(001) GeSi<sub>3</sub> surface (No. 63), hydrogen-terminated film, 3.9 Å thick; DFT (PBE); distance between the slab's top and bottom atomic planes, not counting H: 1.976 Å; d<sub>min</sub> (non-H atoms only): 2.353 Å